- TiV₆Mo₅ (Cmmm): r2SCAN partial DOS of Ti 3d states at EF per eV and Ti atom 1.07, partial DOS of V 3d states at EF per eV and V atom 0.88, partial DOS of Mo 4d states at EF per eV and Mo atom 0.50
- TaV₂Sn (P4/mmm): r2SCAN partial DOS of Ta 5d states at EF per eV and Ta atom 0.47, partial DOS of V 3d states at EF per eV and V atom 1.09, partial DOS of Sn 5s states at EF per eV and Sn atom 0.008, partial DOS of Sn 5p states at EF per eV and Sn atom 0.082
- TiTe (Pnma): r2SCAN partial DOS of Ti 3d states at EF per eV and Ti atom 0.96, partial DOS of Te 5s states at EF per eV and Te atom 0.004, partial DOS of Te 5p states at EF per eV and Te atom 0.086
- TaNi₆In (P4/mmm): r2SCAN partial DOS of Ta 5d states at EF per eV and Ta atom 0.088, partial DOS of Ni 3d states at EF per eV and Ni atom 0.10, partial DOS of In 5s states at EF per eV and In atom 0.022, partial DOS of In 5p states at EF per eV and In atom 0.18
- Ba₃PtGe₃ (C2/m): r2SCAN partial DOS of Ba 5d states at EF per eV and Ba atom 0.31, partial DOS of Pt 5d states at EF per eV and Pt atom 0.26, partial DOS of Ge 4s states at EF per eV and Ge atom 0.015, partial DOS of Ge 4p states at EF per eV and Ge atom 0.36
- LaRh₂Ga₅ (Immm): r2SCAN partial DOS of La 5d states at EF per eV and La atom 0.45, partial DOS of La 4f states at EF per eV and La atom 0.11, partial DOS of Rh 4d states at EF per eV and Rh atom 0.45, partial DOS of Ga 4s states at EF per eV and Ga atom 0.034, partial DOS of Ga 4p states at EF per eV and Ga atom 0.27
- ScMn₄Pd₁₅ (P4/mmm): r2SCAN partial DOS of Sc 3d states at EF per eV and Sc atom 0.33, partial DOS of Mn 3d states at EF per eV and Mn atom 0.18, partial DOS of Pd 4d states at EF per eV and Pd atom 0.75
- Y₄Ga₂C (I4/mmm): r2SCAN partial DOS of Y 4d states at EF per eV and Y atom 0.089, partial DOS of Ga 4s states at EF per eV and Ga atom 0.001, partial DOS of Ga 4p states at EF per eV and Ga atom 0.084, partial DOS of C 2p states at EF per eV and C atom 0.009
- Sc₂Zn₄Al₃ (Cmce): r2SCAN partial DOS of Sc 3d states at EF per eV and Sc atom 1.53, partial DOS of Zn 3d states at EF per eV and Zn atom 0.017, partial DOS of Al 3p states at EF per eV and Al atom 0.30
- Mg₃Co₇B₂ (R-3m): r2SCAN partial DOS of Co 3d states at EF per eV and Co atom 0.48, partial DOS of B 2p states at EF per eV and B atom 0.069
- LaHfSb (I4/mmm): r2SCAN+rVV10 partial DOS of La 5d states at EF per eV and La atom 0.76, partial DOS of La 4f states at EF per eV and La atom 0.059, partial DOS of Hf 5d states at EF per eV and Hf atom 1.11, partial DOS of Sb 5s states at EF per eV and Sb atom 0.008, partial DOS of Sb 5p states at EF per eV and Sb atom 0.078
- V6MoRh5 (P2/m): r2SCAN partial DOS of V 3d states at EF per eV and V atom 0.94, partial DOS of Mo 4d states at EF per eV and Mo atom 0.36, partial DOS of Rh 4d states at EF per eV and Rh atom 0.41